Formula & Case & Method & Remark & Effective correlation energy U [eV] \\
\hline
N_O in low-density a-InGaZnO4 (4.75 g/cm³) & O site with initial bond lengths O–Ga = 1.84 and 2.02 Å, O–In = 2.25 Å, O–Zn = 2.35 Å & HSE06 & a learned potential made the glass; not checked against measurements, and a related check on crystals missed; a single hole may be bound too weakly; one site in one model & -0.12 \\